Computed values

At the hybrid DFT (HSE06) level, SrRhO3 (P63/mmc) (remark: without LO-TO splitting) shows a highest phonon wavenumber at q = 0 (without LO–TO splitting) of 684 1/cm.
At the MACE-MPA-0 (machine-learned potential) level, Pd2NiSn4 (C2/m) (remark: without LO-TO splitting) shows a highest phonon wavenumber at q = 0 (without LO–TO splitting) of 186 1/cm.
At the SevenNet-l3i5 (machine-learned potential) level, Ti₃NbN₂ (Imma, no. 74) (remark: without LO-TO splitting) shows a highest phonon wavenumber at q = 0 (without LO–TO splitting) of 553 1/cm.
At the PET-OMat-S (machine-learned potential) level, EuNi (Cmcm, no. 63) (remark: without LO-TO splitting) shows a highest phonon wavenumber at q = 0 (without LO–TO splitting) of 217 1/cm.
According to DFT (r2SCAN), CeV₂ (P6/mmm, no. 191) (remark: without LO-TO splitting) has a highest phonon wavenumber at q = 0 (without LO–TO splitting) of 204 1/cm.
According to SevenNet-0 (machine-learned potential), CoNi₂In₃ (P4/mmm, no. 123) (remark: without LO-TO splitting) has a highest phonon wavenumber at q = 0 (without LO–TO splitting) of 170 1/cm.
According to DFT (PBEsol), Ru4Ni5 (I4/mmm) (remark: without LO-TO splitting) has a highest phonon wavenumber at q = 0 (without LO–TO splitting) of 276 1/cm.
According to DFT (PBEsol), ZrPd₂Co (P4/mmm, no. 123) (remark: without LO-TO splitting) has a highest phonon wavenumber at q = 0 (without LO–TO splitting) of 221 1/cm.
At the DFT (PBEsol) level, EuLiTeF (P4/nmm, no. 129) (remark: without LO-TO splitting) shows a highest phonon wavenumber at q = 0 (without LO–TO splitting) of 376 1/cm.
According to DFT (PBEsol), CdZn₂STe₂ (C222, no. 21) (remark: without LO-TO splitting) has a highest phonon wavenumber at q = 0 (without LO–TO splitting) of 247 1/cm.
According to PET-OMat-S (machine-learned potential), Au₇AgCoSn₃ (Imm2, no. 44) (remark: without LO-TO splitting) has a highest phonon wavenumber at q = 0 (without LO–TO splitting) of 144 1/cm.
At the MACE-MPA-0 (machine-learned potential) level, ZrPd₃Si₅ (Imm2, no. 44) (remark: without LO-TO splitting) shows a highest phonon wavenumber at q = 0 (without LO–TO splitting) of 296 1/cm.
According to DFT (PBEsol), MgZnSSe (Pm, no. 6) ((001)-plane biaxial strain: +1.6%) (remark: without LO-TO splitting) has a highest phonon wavenumber at q = 0 (without LO–TO splitting) of 343 1/cm.
At the SevenNet-l3i5 (machine-learned potential) level, Sc₆Ni₂Ru₃ (Immm, no. 71) (remark: without LO-TO splitting) shows a highest phonon wavenumber at q = 0 (without LO–TO splitting) of 261 1/cm.
At the DFT (r2SCAN) level, RbKS5 (Cm) (remark: without LO-TO splitting) shows a highest phonon wavenumber at q = 0 (without LO–TO splitting) of 493 1/cm.
At the DFT (PBEsol) level, hexagonal close-packed Lu (+0.75% strain applied along the [112̄0] axis) (remark: without LO-TO splitting) shows a highest phonon wavenumber at q = 0 (without LO–TO splitting) of 127 1/cm.
According to r2SCAN+D3(BJ), C₁₆H₁₀ZnN₄O₂ (P1̄, no. 2) (at p = 1 GPa) (remark: without LO-TO splitting) has a highest phonon wavenumber at q = 0 (without LO–TO splitting) of 3218 1/cm.
Experimentally, unstrained BeO (bromellite, P63mc) has a highest zone-centre phonon of 1097 cm⁻¹ (Raman). According to DFT (PBEsol), β-BeO ((001)-plane biaxial strain: -1%) (remark: without LO-TO splitting) has a highest phonon wavenumber at q = 0 (without LO–TO splitting) of 971 1/cm.
According to PET-OMat-S (machine-learned potential), WVSi3C5 (P3m1) (remark: without LO-TO splitting) has a highest phonon wavenumber at q = 0 (without LO–TO splitting) of 780 1/cm.
According to HISS+SOC, Pb₂Lu₂O₅ (P4/mmm, no. 123) (remark: without LO-TO splitting) has a highest phonon wavenumber at q = 0 (without LO–TO splitting) of 750 1/cm.
At the GAM level, CoNiAl₂ (Fm3̄m, no. 225) (remark: without LO-TO splitting) shows a highest phonon wavenumber at q = 0 (without LO–TO splitting) of 349 1/cm.
At the PET-OMat-S (machine-learned potential) level, V4MoSi3C8 (P3m1) (remark: without LO-TO splitting) shows a highest phonon wavenumber at q = 0 (without LO–TO splitting) of 754 1/cm.
According to EAM (force field), Mg₂ZrCu (P4/mmm, no. 123) (remark: without LO-TO splitting) has a highest phonon wavenumber at q = 0 (without LO–TO splitting) of 310 1/cm.
At the DFT (PBEsol) level, ZrMnIrGe (F4̄3m, no. 216) (remark: without LO-TO splitting) shows a highest phonon wavenumber at q = 0 (without LO–TO splitting) of 226 1/cm.